Simulation summary

r2SCAN+U run on orthorhombic CsNaFeO3 (space group Cmcm, orthorhombic) finished: electron mass (along c) = 0.85 m_e, electron mass (along a) = 28 m_e
r2SCAN+rVV10 run on monoclinic C6H6Br2O3 (space group C2/c, monoclinic) finished: electron mass (along b) = 1.7 m_e, electron mass (at 2° from a) = 4.6 m_e, electron mass (at 2° from the normal to the ab plane) = 38 m_e
DFT (r2SCAN) run on TlAc(BO3)2 (space group C2/c) finished: electron mass (along b) = 0.36 m_e, electron mass (at 5° from the normal to the bc plane) = 0.40 m_e, electron mass (at 5° from c) = 0.88 m_e
r2SCAN+rVV10 run on triclinic C10H12ClCuNO4 (space group P-1, triclinic) finished: electron mass (at 15° from a) = 26 m_e
r2SCAN+rVV10 run on monoclinic PbIn2PaBr8 (space group P2/m, monoclinic) finished: electron mass (at 9° from [10−1]) = 6.4 m_e, electron mass (along b) = 14 m_e, electron mass (at 5° from [101]) = 30 m_e
DFT (r2SCAN) run on orthorhombic MgTa2O6 (space group Pmn21, orthorhombic) finished: electron mass (along a) = 0.57 m_e, electron mass (along b) = 1.2 m_e, electron mass (along c) = 1.3 m_e
r2SCAN+U+rVV10 run on monoclinic CuNi2(SeO3)2Cl2 (space group C2/m, monoclinic) finished: electron mass (at 4° from c) = 13 m_e, electron mass (along b) = 34 m_e
r2SCAN+rVV10 run on monoclinic Tl2Ge3Br8 (space group C2/m, monoclinic) finished: electron mass (along b) = 0.42 m_e, electron mass (at 18° from [101]) = 0.71 m_e, electron mass (at 24° from [10−1]) = 0.99 m_e
r2SCAN+rVV10 run on C8H20N6S2 (space group Cc) finished: electron mass (along a) = 1.8 m_e, electron mass (along b) = 5.8 m_e
DFT (r2SCAN) run on monoclinic Ag2SeO3 (space group P21/c, monoclinic) finished: electron mass (along b) = 0.81 m_e, electron mass (at 13° from [10−1]) = 0.88 m_e, electron mass (at 8° from [101]) = 1.3 m_e
DFT (r2SCAN) run on PdSc3O6 (space group R-3) finished: electron mass (in the ab plane) = 11 m_e, electron mass (along c) = 15 m_e
r2SCAN+rVV10 run on monoclinic TlGdP2S6 (space group P21, monoclinic) finished: electron mass (along b) = 32 m_e
DFT (r2SCAN) run on rhombohedral BiRhO3 (space group R3c, rhombohedral) finished: electron mass (in the ab plane) = 0.97 m_e, electron mass (along c) = 1.3 m_e
DFT (r2SCAN) run on ThB2O5 (space group C2/c) finished: electron mass (at 4° from a) = 9.0 m_e, electron mass (at 4° from the normal to the ab plane) = 15 m_e, electron mass (along b) = 16 m_e
DFT (r2SCAN) run on trigonal RaSr2O3 (space group P-3m1, trigonal) finished: electron mass (in the ab plane) = 0.50 m_e, electron mass (along c) = 0.70 m_e
DFT (r2SCAN) run on trigonal Cs3RbCu2F9 (space group P-3m1, trigonal) finished: electron mass (in the ab plane) = 38 m_e
r2SCAN+rVV10 run on KCeI4 (space group C2/m) finished: electron mass (along b) = 9.4 m_e
DFT (r2SCAN) run on monoclinic K2CeCdO4 (space group P2/m, monoclinic) finished: electron mass (along b) = 11 m_e
r2SCAN+rVV10 run on K4CeAc3S8 (space group R-3m) finished: electron mass (in the ab plane) = 10 m_e
DFT (r2SCAN) run on trigonal SrGeSeO6 (space group P-31c, trigonal) finished: electron mass (in the ab plane) = 0.56 m_e, electron mass (along c) = 0.85 m_e
DFT (r2SCAN) run on monoclinic K2CdP2O7 (space group C2/c, monoclinic) finished: electron mass (along a) = 0.50 m_e, electron mass (along b) = 0.54 m_e, electron mass (normal to the ab plane) = 0.55 m_e
DFT (r2SCAN) run on Ba4CaF10 (space group I4/m) finished: electron mass (in the ab plane) = 0.57 m_e, electron mass (along c) = 0.53 m_e
r2SCAN+rVV10 run on triclinic C2H7O2N3 (space group P-1, triclinic) finished: electron mass (at 12° from [111]) = 2.3 m_e, electron mass (at 27° from [10−1]) = 3.1 m_e, electron mass (at 13° from b) = 10 m_e
r2SCAN+rVV10 run on AcOI (space group P4/nmm) finished: electron mass (in the ab plane) = 0.43 m_e, electron mass (along c) = 1.3 m_e
r2SCAN+rVV10 run on Mg2Ga2Se2S3 (space group P-3m1) finished: electron mass (in the ab plane) = 0.15 m_e, electron mass (along c) = 0.43 m_e
r2SCAN+U run on NiCoF4 (space group Cmmm) finished: electron mass (along c) = 7.0 m_e
r2SCAN+rVV10 run on triclinic C13H18N4O2S (space group P-1, triclinic) finished: electron mass (at 4° from [101]) = 6.2 m_e, electron mass (at 19° from [11−1]) = 8.0 m_e, electron mass (at 28° from [1−1−1]) = 46 m_e
r2SCAN+rVV10 run on rhombohedral K4LaCe3S8 (space group R-3m, rhombohedral) finished: electron mass (in the ab plane) = 5.3 m_e, electron mass (along c) = 2.7 m_e
DFT (r2SCAN) run on monoclinic Li2SnS3 (space group C2/c, monoclinic) finished: electron mass (at 9° from c) = 0.58 m_e, electron mass (along b) = 1.3 m_e, electron mass (at 9° from the normal to the bc plane) = 2.5 m_e
r2SCAN+rVV10 run on Sm3CBr5 (space group P-1) finished: electron mass (at 8° from a) = 0.81 m_e, electron mass (at 8° from b) = 3.2 m_e, electron mass (at 3° from the normal to the ab plane) = 12 m_e
r2SCAN+U run on orthorhombic MgCr2O4 (space group Cmcm, orthorhombic) finished: electron mass (along a) = 1.5 m_e, electron mass (along b) = 5.2 m_e, electron mass (along c) = 5.2 m_e
DFT (r2SCAN) run on BaGaNbO5 (space group C2/c) finished: electron mass (at 3° from c) = 0.70 m_e, electron mass (along b) = 2.0 m_e, electron mass (at 3° from the normal to the bc plane) = 3.1 m_e